Simulation summary

| compound | space group | system | method | average nearest-neighbor distance [Å] | film thickness t from the outermost nuclear positions [Å] | minimum atomic pair distance r_min [Å] |
|---|---|---|---|---|---|---|
| Ir3Ni (11-20) | P-6m2, no. 187 | 6.7 Å thin film | r2SCAN meta-GGA | 2.516 | 5.182 | 2.447 |
| Nb2CN (11-20) | P3m1, no. 156 | 6.2 Å thin film | r2SCAN meta-GGA | 2.085 | 4.830 | 2.033 |